Task: estimate the DFT-LDA result for ScSrBaSbO6 (space group #216).
Answer: K0 169 GPa

Q: What does PET-OMat-S (machine-learned potential) give for Zn2HgCd3Te6 (space group #156)?
A: The K0 is 36 GPa.